r2SCAN meta-GGA predicts that Cu2Au8Zn3 (Cmmm, orthorhombic) has a plasma frequency of 6.99 eV, a rms Fermi velocity of 11.2 ×10⁵ m/s, a resistivity times mean free path of 11.7 ×10⁻¹⁶ Ω m², a lowest plasma frequency of 6.52 eV, a highest plasma frequency of 7.35 eV and a resistivity times mean free path along best axis of 10.6 ×10⁻¹⁶ Ω m².
r2SCAN meta-GGA gives Ir2VAl (P4/mmm, tetragonal) a plasma frequency of 4.85 eV, a rms Fermi velocity of 5.75 ×10⁵ m/s, a resistivity times mean free path of 13.1 ×10⁻¹⁶ Ω m², a lowest plasma frequency of 3.80 eV, a highest plasma frequency of 6.45 eV and a resistivity times mean free path along best axis of 8.06 ×10⁻¹⁶ Ω m².
r2SCAN meta-GGA predicts that Pd2Pt9Ag (P4/mmm) has a plasma frequency of 5.81 eV, a rms Fermi velocity of 3.81 ×10⁵ m/s, a resistivity times mean free path of 6.67 ×10⁻¹⁶ Ω m², a lowest plasma frequency of 5.49 eV, a highest plasma frequency of 5.97 eV and a resistivity times mean free path along best axis of 6.27 ×10⁻¹⁶ Ω m².
r2SCAN meta-GGA gives Ta2Rh2Pt (C2/m, monoclinic) a plasma frequency of 3.94 eV, a rms Fermi velocity of 3.72 ×10⁵ m/s, a resistivity times mean free path of 13.2 ×10⁻¹⁶ Ω m², a lowest plasma frequency of 3.68 eV, a highest plasma frequency of 4.10 eV and a resistivity times mean free path along best axis of 12.1 ×10⁻¹⁶ Ω m².
r2SCAN meta-GGA gives Y3CoRh (P21/m, monoclinic) a plasma frequency of 1.66 eV, a rms Fermi velocity of 1.90 ×10⁵ m/s, a resistivity times mean free path of 36.8 ×10⁻¹⁶ Ω m², a lowest plasma frequency of 1.58 eV, a highest plasma frequency of 1.74 eV and a resistivity times mean free path along best axis of 35.1 ×10⁻¹⁶ Ω m².
r2SCAN meta-GGA gives Rh7Pd (Fm-3m, cubic) a plasma frequency of 7.86 eV, a rms Fermi velocity of 4.61 ×10⁵ m/s and a resistivity times mean free path of 3.97 ×10⁻¹⁶ Ω m².
r2SCAN+rVV10 gives Ba2IrBiN (P4/mmm) a plasma frequency of 4.08 eV, a rms Fermi velocity of 7.47 ×10⁵ m/s, a resistivity times mean free path of 23.4 ×10⁻¹⁶ Ω m², a lowest plasma frequency of 1.40 eV, a highest plasma frequency of 6.79 eV and a resistivity times mean free path along best axis of 8.73 ×10⁻¹⁶ Ω m².
r2SCAN meta-GGA predicts that LaMg2AuIn (I4mm, tetragonal) has a plasma frequency of 4.60 eV, a rms Fermi velocity of 5.00 ×10⁵ m/s, a resistivity times mean free path of 12.8 ×10⁻¹⁶ Ω m², a lowest plasma frequency of 3.99 eV, a highest plasma frequency of 4.87 eV and a resistivity times mean free path along best axis of 11.3 ×10⁻¹⁶ Ω m².
r2SCAN meta-GGA gives ScPd8Bi2 (Immm, orthorhombic) a plasma frequency of 3.93 eV, a rms Fermi velocity of 5.58 ×10⁵ m/s, a resistivity times mean free path of 18.9 ×10⁻¹⁶ Ω m², a lowest plasma frequency of 3.06 eV, a highest plasma frequency of 4.78 eV and a resistivity times mean free path along best axis of 13.4 ×10⁻¹⁶ Ω m².
r2SCAN meta-GGA gives Ti5Sn2Sb (Pbam, orthorhombic) a plasma frequency of 2.14 eV, a rms Fermi velocity of 2.34 ×10⁵ m/s, a resistivity times mean free path of 26.0 ×10⁻¹⁶ Ω m², a lowest plasma frequency of 2.03 eV, a highest plasma frequency of 2.23 eV and a resistivity times mean free path along best axis of 24.3 ×10⁻¹⁶ Ω m².
r2SCAN meta-GGA gives Sn5Bi (P6/mmm) a plasma frequency of 8.97 eV, a rms Fermi velocity of 13.6 ×10⁵ m/s, a resistivity times mean free path of 8.54 ×10⁻¹⁶ Ω m², a lowest plasma frequency of 8.43 eV, a highest plasma frequency of 9.23 eV and a resistivity times mean free path along best axis of 8.28 ×10⁻¹⁶ Ω m².
r2SCAN meta-GGA predicts that ScCoGa (C2/m) has a plasma frequency of 3.01 eV, a rms Fermi velocity of 3.50 ×10⁵ m/s, a resistivity times mean free path of 20.7 ×10⁻¹⁶ Ω m², a lowest plasma frequency of 1.72 eV, a highest plasma frequency of 4.14 eV and a resistivity times mean free path along best axis of 12.1 ×10⁻¹⁶ Ω m².
r2SCAN+rVV10 gives RuIBr2 (Amm2, orthorhombic) a plasma frequency of 0.67 eV, a rms Fermi velocity of 1.21 ×10⁵ m/s, a resistivity times mean free path of 174 ×10⁻¹⁶ Ω m², a lowest plasma frequency of 0.59 eV, a highest plasma frequency of 0.78 eV and a resistivity times mean free path along best axis of 157 ×10⁻¹⁶ Ω m².
r2SCAN meta-GGA gives CaZr2Zn9 (R-3m, rhombohedral) a plasma frequency of 4.06 eV, a rms Fermi velocity of 5.04 ×10⁵ m/s, a resistivity times mean free path of 16.0 ×10⁻¹⁶ Ω m², a lowest plasma frequency of 3.97 eV, a highest plasma frequency of 4.11 eV and a resistivity times mean free path along best axis of 15.7 ×10⁻¹⁶ Ω m².
r2SCAN meta-GGA predicts that Y3PdGa3Ge2 (P-62m, hexagonal) has a plasma frequency of 3.36 eV, a rms Fermi velocity of 4.74 ×10⁵ m/s, a resistivity times mean free path of 22.0 ×10⁻¹⁶ Ω m², a lowest plasma frequency of 3.35 eV, a highest plasma frequency of 3.36 eV and a resistivity times mean free path along best axis of 20.1 ×10⁻¹⁶ Ω m².
r2SCAN meta-GGA predicts that Pd2ZrAl (R-3m, rhombohedral) has a plasma frequency of 5.21 eV, a rms Fermi velocity of 5.76 ×10⁵ m/s and a resistivity times mean free path of 10.8 ×10⁻¹⁶ Ω m².
r2SCAN+U predicts that Li4AgCu3F12 (Im-3, cubic) has a plasma frequency of 0.99 eV, a rms Fermi velocity of 0.82 ×10⁵ m/s, a resistivity times mean free path of 44.4 ×10⁻¹⁶ Ω m² and a spin polarisation of current of 100 %.
r2SCAN meta-GGA predicts that Nb2RhPd6 (C2/m, monoclinic) has a plasma frequency of 3.32 eV, a rms Fermi velocity of 3.37 ×10⁵ m/s, a resistivity times mean free path of 16.5 ×10⁻¹⁶ Ω m², a lowest plasma frequency of 2.88 eV, a highest plasma frequency of 3.53 eV and a resistivity times mean free path along best axis of 14.5 ×10⁻¹⁶ Ω m².
r2SCAN meta-GGA gives NbIr2Zn (I4/mmm) a plasma frequency of 5.48 eV, a rms Fermi velocity of 7.38 ×10⁵ m/s, a resistivity times mean free path of 12.4 ×10⁻¹⁶ Ω m², a lowest plasma frequency of 3.36 eV, a highest plasma frequency of 8.20 eV and a resistivity times mean free path along best axis of 5.61 ×10⁻¹⁶ Ω m².
r2SCAN meta-GGA predicts that La2IrSn (P21/m, monoclinic) has a plasma frequency of 2.49 eV, a rms Fermi velocity of 2.93 ×10⁵ m/s, a resistivity times mean free path of 26.7 ×10⁻¹⁶ Ω m², a lowest plasma frequency of 1.81 eV, a highest plasma frequency of 3.30 eV and a resistivity times mean free path along best axis of 17.4 ×10⁻¹⁶ Ω m².
r2SCAN meta-GGA gives MgRuSi (Pnma, orthorhombic) a plasma frequency of 3.08 eV, a rms Fermi velocity of 3.85 ×10⁵ m/s, a resistivity times mean free path of 21.7 ×10⁻¹⁶ Ω m², a lowest plasma frequency of 2.95 eV, a highest plasma frequency of 3.22 eV and a resistivity times mean free path along best axis of 20.8 ×10⁻¹⁶ Ω m².
r2SCAN+rVV10 gives La4Si4I3 (C2/m, monoclinic) a plasma frequency of 1.58 eV, a rms Fermi velocity of 3.31 ×10⁵ m/s, a resistivity times mean free path of 79.3 ×10⁻¹⁶ Ω m², a lowest plasma frequency of 0.33 eV, a highest plasma frequency of 2.48 eV and a resistivity times mean free path along best axis of 37.2 ×10⁻¹⁶ Ω m².
r2SCAN meta-GGA gives Mg8Rh4B (Fd-3m, cubic) a plasma frequency of 3.64 eV, a rms Fermi velocity of 4.61 ×10⁵ m/s and a resistivity times mean free path of 18.7 ×10⁻¹⁶ Ω m².
r2SCAN meta-GGA gives Sc4C2AsS (P-6m2, hexagonal) a plasma frequency of 3.63 eV, a rms Fermi velocity of 8.23 ×10⁵ m/s, a resistivity times mean free path of 31.1 ×10⁻¹⁶ Ω m², a lowest plasma frequency of 0.25 eV, a highest plasma frequency of 4.44 eV and a resistivity times mean free path along best axis of 20.8 ×10⁻¹⁶ Ω m².
r2SCAN meta-GGA gives GdRh4Cd (F-43m) a plasma frequency of 4.09 eV, a rms Fermi velocity of 3.77 ×10⁵ m/s, a resistivity times mean free path of 11.8 ×10⁻¹⁶ Ω m² and a spin polarisation of current of -16 %.
r2SCAN+U gives FeCr2IrO8 (Cmmm, orthorhombic) a plasma frequency of 2.31 eV, a rms Fermi velocity of 2.18 ×10⁵ m/s, a resistivity times mean free path of 22.0 ×10⁻¹⁶ Ω m², a lowest plasma frequency of 2.02 eV, a highest plasma frequency of 2.79 eV and a resistivity times mean free path along best axis of 15.8 ×10⁻¹⁶ Ω m².
r2SCAN meta-GGA gives Y6In2O (Fm-3m, cubic) a plasma frequency of 2.24 eV, a rms Fermi velocity of 2.61 ×10⁵ m/s, a resistivity times mean free path of 27.2 ×10⁻¹⁶ Ω m² and a spin polarisation of current of 44 %.
r2SCAN+rVV10 gives SnBi2 (C2/m, monoclinic) a plasma frequency of 8.79 eV, a rms Fermi velocity of 13.8 ×10⁵ m/s, a resistivity times mean free path of 9.11 ×10⁻¹⁶ Ω m², a lowest plasma frequency of 7.68 eV, a highest plasma frequency of 9.42 eV and a resistivity times mean free path along best axis of 8.19 ×10⁻¹⁶ Ω m².
r2SCAN+rVV10 predicts that EuBiSb (Cmcm, orthorhombic) has a plasma frequency of 4.20 eV, a rms Fermi velocity of 6.87 ×10⁵ m/s, a resistivity times mean free path of 22.6 ×10⁻¹⁶ Ω m², a lowest plasma frequency of 1.42 eV, a highest plasma frequency of 5.06 eV and a resistivity times mean free path along best axis of 14.5 ×10⁻¹⁶ Ω m².
r2SCAN meta-GGA predicts that La3FeAg (C2/m, monoclinic) has a plasma frequency of 2.04 eV, a rms Fermi velocity of 2.36 ×10⁵ m/s, a resistivity times mean free path of 30.2 ×10⁻¹⁶ Ω m², a lowest plasma frequency of 1.90 eV, a highest plasma frequency of 2.12 eV and a resistivity times mean free path along best axis of 27.4 ×10⁻¹⁶ Ω m².
r2SCAN meta-GGA predicts that Fe2IrPd2Pt2 (C2/m, monoclinic) has a plasma frequency of 3.75 eV, a rms Fermi velocity of 3.49 ×10⁵ m/s, a resistivity times mean free path of 14.4 ×10⁻¹⁶ Ω m², a lowest plasma frequency of 3.43 eV, a highest plasma frequency of 3.99 eV and a resistivity times mean free path along best axis of 13.2 ×10⁻¹⁶ Ω m².
r2SCAN meta-GGA predicts that NaMnHfS4 (Cm, monoclinic) has a plasma frequency of 1.11 eV, a rms Fermi velocity of 2.40 ×10⁵ m/s, a resistivity times mean free path of 103 ×10⁻¹⁶ Ω m², a lowest plasma frequency of 0.40 eV, a highest plasma frequency of 1.33 eV and a resistivity times mean free path along best axis of 71.4 ×10⁻¹⁶ Ω m².